Computed values

## Mn2GeSi (P21)
PBEsol results
E$_f$: -0.31 eV/atom

## ScOBr (P213)
r2SCAN+D4 results
E$_f$: -2.87 eV/atom

## LiSr$_8$Ti$_4$Os$_3$O$_{24}$ (Pm$\bar{3}$m)
r2SCAN+U results
E$_f$: -2.85 eV/atom

## MnZr$_3$N$_5$ (C2/m)
r2SCAN results
E$_f$: -1.44 eV/atom

## Nd2InGe2 (P4/mbm)
r2SCAN results
E$_f$: -0.84 eV/atom

## Si$_2$Se$_3$ (P$\bar{3}$)
r2SCAN+rVV10 results
E$_f$: -0.44 eV/atom

## Si$_3$O$_4$N$_2$H$_2$ (C2/c)
r2SCAN+rVV10 results
E$_f$: -2.03 eV/atom

## Hf$_3$Mn$_2$RuO (F$\bar{4}$3m)
r2SCAN results
E$_f$: -1.06 eV/atom

## Zn$_2$GeO$_3$ (C2/c)
r2SCAN results
E$_f$: -1.40 eV/atom

## Ca$_4$NiIr$_3$O$_{14}$ (R$\bar{3}$m)
r2SCAN results
E$_f$: -1.77 eV/atom

## MnSc$_2$HfSe$_6$ (C2/m)
r2SCAN+rVV10 results
E$_f$: -1.62 eV/atom

## Gd$_4$O$_5$ (P$\bar{3}$m1)
r2SCAN results
E$_f$: -3.41 eV/atom

## Sr$_4$Mo$_3$O$_{10}$ (I4/mmm)
r2SCAN results
E$_f$: -2.68 eV/atom

## Zn$_2$In$_2$S$_5$ (P3m1)
r2SCAN+rVV10 results
E$_f$: -0.78 eV/atom

## AuMoN (P3m1)
r2SCAN results
E$_f$: -0.18 eV/atom

## Ta$_7$BiP (Cm)
r2SCAN+rVV10 results
E$_f$: -0.28 eV/atom

## FeAl$_2$Ge (Pmma)
r2SCAN results
E$_f$: -0.10 eV/atom

## HfTi3 (R-3m)
r2SCAN results
E$_f$: 0.08 eV/atom

## BaFeRuGe$_2$ (I$\bar{4}$m2)
r2SCAN results
E$_f$: -0.36 eV/atom

## Be$_2$BO$_2$(BO$_3$) (Ima2)
r2SCAN results
E$_f$: -2.75 eV/atom

## CuMnGeO$_4$ (Pnma)
r2SCAN+U results
E$_f$: -1.60 eV/atom

## Cu$_2$Fe$_3$CrO$_8$ (P222$_1$)
r2SCAN results
E$_f$: -1.53 eV/atom

## Zr$_5$GaBi (P$\bar{6}$), no spin
r2SCAN results
E$_f$: -0.41 eV/atom

## LuSbO$_4$ (P2/c)
r2SCAN results
E$_f$: -2.58 eV/atom